Simulation summary

With one-shot HSE06 on r²SCAN+rVV10 orbitals and geometries, we obtain for a free-standing (101)-oriented anatase TiO2 film (I41/amd, 4 cation layers thick) (2×1 cell, with 2 HF taken up on each face per 39 Å² cell) (remark: not checked against measurements; sensitive to the arrangement of H; one-shot gaps come out too wide in this compound; the k-mesh can miss a band edge) an electron affinity (mean of both faces) of 4.23 eV and a calculated band gap (counting any surface states) of 4.37 eV.
Calculations on a free-standing (110) film of 6 cation layers cut from tetragonal (P42/nmc) ZrO2 (indexed on a 3.6 × 3.6 × 5.2 Å cell, 1×2 cell, bare, held to its symmetry) with r²SCAN+rVV10 (remark: not checked against measurements; keeps its phase only while its symmetry is held; the k-mesh can miss a band edge) yield an electron affinity (from the bulk band edge, mean of both faces) of 3.82 eV.
Calculations on a t-Hf0.5Zr0.5O2 (110) slab in vacuum (P42/nmc, 8 cation layers) (indexed on a 3.6 × 3.6 × 5.2 Å cell, Hf and Zr in alternate planes, in-plane lattice relaxed, with areas as cut, bare) with HSE06 on r²SCAN+rVV10 geometries (remark: not checked against measurements; the k-mesh can miss a band edge) yield an electron affinity (from the bulk band edge, mean of both faces) of 3.08 eV.
With one-shot HSE06 on r²SCAN+rVV10 orbitals and geometries, we obtain for a freestanding HfO2 thin film with (111) orientation and 5 cation layers derived from the R3 bulk structure (indexed on a 5.1 × 5.1 × 5.1 Å cell, with 1 × (F⁻ added on the positive face and O replaced by F on the negative face) per 44 Å² cell) (remark: not checked against measurements; it may have no barrier to the lower form; only metastable; the k-mesh can miss a band edge) an electron affinity (from the bulk band edge, polarization's positive face) of 2.85 eV and an electron affinity (from the bulk band edge, polarization's negative face) of 2.30 eV.